## melilite-type Ba2ZnGe2O7, temperature: 1000, phases: crystal
r2SCAN results
volume of the crystal at 1000 K from ab initio molecular dynamics: 16.74 Å^3/atom